single Ru adatom on Cu(100) with Mo in a quarter of its top layer; PBEsol (remark: the added element's arrangement is assumed); d_min(adatom–Cu) at the saddle point of the lowest-energy hopping path: 2.31 Å; perpendicular height at the transition state for the most favourable hop, referenced to the clean surface's highest atom: 1.28 Å; q_Bader(TS), lowest-barrier hop: -0.34 e; magnitude of the Hirshfeld atomic spin population N↑ − N↓ of the adatom at the easiest hop's saddle point: 0.00 μB